formula  symmetry  system  functional  remark  result
gaseous CoMe2  -  name: dimethylcobalt  ωB97M-V//ωB97X-D3(BJ)  -  ground-state 2S + 1 value 4
gas-phase reaction BH2I → BH2 + I  -  -  optB88-vdW//PBE0-D3(BJ)  not checked against measurements  ΔH$_r$(T = 298 K) 353.8 kJ mol⁻¹
interstitially incorporated Cu in amorphous SrTiO$_3$  -  q = +1, mean over supercells  PBEsol on r²SCAN geometries  not checked against measurements; a learned potential made the glass  migration barrier over 10 Å from the lowest-energy site 1.38 eV
free-standing 1T-SnS$_2$ monolayer with I at the S site  -  -  dielectric-dependent range-separated hybrid r²SCAN  such values missed their lab check  (+/0) thermodynamic transition level above the valence band edge 2.56 eV; (+/0) thermodynamic transition level below the conduction band edge 1.02 eV; (+1/0) transition level referenced to vacuum -5.46 eV
β-Si$_3$N$_4$(0001) with 6.0 NH$_2$/nm² and 6.0 NH/nm²  -  band of the scissor of NH2 bonded to Si (one mode per cell) at the reacting site after the step N-H* + SiMe3Cl → N-SiMe3* + HCl, simulation cell of 1.5 nm²  rev-vdW-DF2  such values missed their lab check in r2SCAN+rVV10; the product may have lower forms  harmonic frequency ω 1478 cm^-1
amorphous Al2O3 with 7.2 OH per nm²  -  benzoic acid adsorbed, 1.11 nm² cell  transition-state theory on optB88-vdW//r²SCAN+rVV10  not checked against measurements; includes a surface proton's move; one patch of a glass that a learned potential made; the slab has a lower form  Arrhenius activation energy of molecular desorption at 250 °C 1.58 eV; common logarithm of k$_{des}$ in s⁻¹ for the molecularly adsorbed species leaving intact at 150 °C 0.2; common logarithm of k$_{des}$ in s⁻¹ for the molecularly adsorbed species leaving intact at 250 °C 3.8; common logarithm of k$_{des}$ in s⁻¹ for the molecularly adsorbed species leaving intact at 350 °C 6.2; common logarithm of k$_{des}$ in s⁻¹ for the molecularly adsorbed species leaving intact at 450 °C 7.9
amorphous mixed oxide of indium, gallium and zinc in the atomic proportions 5:1:3  -  O atom (neighbours Ga at 1.82 Å (which has 3 O), In at 2.08 Å (5 O), In at 2.19 Å (6 O); 2.92 Å from the defect) at an O vacancy (charge +1; the missing O was bonded to 1 In, 1 Ga and 1 Zn; nearest metals Ga at 1.6 Å, Zn at 1.7 Å, In at 2.3 Å, Zn at 3.4 Å and In at 3.5 Å)  LAK on r²SCAN geometries  a learned potential made the glass; it may ionize in a larger cell; this form is never the stable one in HSE06  local s spin magnetization inside the PAW sphere 0.006 electrons; p-orbital spin population in the atom's PAW sphere 0.061 electrons
baddeleyite-type (P21/c) HfO$_2$ with Sn substituting 3.12% of the cations and uncompensated vacancies on 3.12% of the O sites  -  zero stress, one Hf$_{31}$SnO$_{62}$ special quasirandom structure (SQS)  r²SCAN+rVV10  not checked against measurements  isotropic aggregate bulk modulus, (K$_V$ + K$_R$)/2 199 GPa; VRH shear modulus 98 GPa
monoclinic (P21/c) HfO2 with Al on 12.5% of the cation sites, Ce on 6.25% of the cation sites and compensating vacancies on 3.12% of the O sites  -  stress-free, one quasi-random Hf26Al4Ce2O62 cell  r²SCAN+rVV10  not checked against measurements  isotropic aggregate bulk modulus, (K$_V$ + K$_R$)/2 197 GPa; VRH shear modulus 90 GPa
Al  Fm-3m  Zr migration by the vacancy mechanism, path: the lowest for long-range travel, on Al's site, paired with a vacancy of Al  DFT (PBEsol)  this method missed its lab check  ΔV$_m$ (> 0 if the migration barrier rises under compression) -1.0 Å³; strain derivative of the migration barrier for biaxial strain in the (111) plane (tensile positive), minimum over orientations -7 meV/%; strain derivative of the migration barrier for biaxial strain in the (111) plane (tensile positive), maximum over orientations 18 meV/%; minimum strain derivative of the migration barrier over orientations, uniaxial stress along [100] (tensile strain positive) -85 meV/%; maximum strain derivative of the migration barrier over orientations, uniaxial stress along [100] (tensile strain positive) 45 meV/%
clean W(110) surface  -  reaction HfCp(OMe)3 → Hf(C5H5)(OMe)2* + OMe* (HfCp(OMe)3 = (cyclopentadienyl)trimethoxohafnium) at a full inhibitor layer of acetic acid (bound by AcOH → C2H3O2* + ½ H2; 7.4 per nm²), supercell area of 1.48 nm²  rev-vdW-DF2//r²SCAN+rVV10  not checked against measurements; from a constrained structure, not a true saddle  ΔE‡ relative to the separated reactants 6.76 eV; E$_a$ from the adsorbed state 7.23 eV; TS energy on the inhibited surface relative to that on the uninhibited surface, each at its best site 9.53 eV
isolated slab with 8 metal-atom layers built from bulk ferroelectric Pca21 HfO$_2$ in the (110) orientation  -  polar axis: c, adsorbed H$_2$O: 3 per face, cell area: 36 Å²  one-shot HSE06 on r²SCAN+rVV10 orbitals and geometries  not checked against measurements  energy above the monoclinic bulk (space group P21/c), with H$_2$O referenced to the free molecule at 0 K -4.9 meV per cation; bulk energy difference ΔE, parent phase minus monoclinic (P21/c) phase 71.9 meV per cation
the reaction 3 Rh(acac)3(g) + 4 SiH3N(CH3)2(g) → Rh3Si4(s) + 4 CH3NCH2(g) + 9 CH3CCH(g) + 63/8 CH2CO(g) + 9/4 CO2(g) + 8 H2(g) + 45/8 H2O(g)  -  acac: acetylacetonate  rev-vdW-DF2  this method missed its lab check, putting depositions too far uphill  electronic reaction energy ΔE$_r$ 28.53 eV; reaction free energy at 200 °C with each gas at 1 bar 3.21 eV; reaction free energy at 300 °C with each gas at 1 bar -1.43 eV; reaction free energy at 400 °C with each gas at 1 bar -6.04 eV
gas-phase dissociative electron attachment e⁻ + HfCl4(NCMe) → HfCl3(NCMe)⁻ + Cl  -  NCMe: acetonitrile  ωB97M-V//ωB97X-D3(BJ)  not checked against measurements  thermochemical threshold E$_{th}$(0 K) 3.09 eV
clean Pt(111) surface  -  (1-ethyl-1,4-cyclohexadiene)(ethylbenzene)ruthenium adsorbed, supercell area of 1.07 nm²  r²SCAN+rVV10  crowded by its periodic images; its electronic state is in doubt; the adsorbed molecule has a nearly broken bond  adsorption-induced dipole moment per cell, positive if its positive end points away from the surface 1.13 e Å; Δφ on adsorption -1.92 eV; zero-point vibrational energy correction to E$_{ads}$ -0.08 eV; harmonic adsorption entropy at 250 °C and 1 bar -240 J/(mol K)
SiO2 on Si(001) (model 2)  -  Si atom (bonded to 4 O at 1.60 to 1.63 Å; 5.7 Å into the amorphous SiO2 from the interface) in a stack  HSE06 ΔSCF  atoms' shifts narrowly missed their lab check; one small model of the interface; the frozen core made Si's shifts 12% too large in test molecules; includes this model's interface dipole  Si 2p chemical shift from the average binding energy in the bulk-like region of the elemental Si 4.18 eV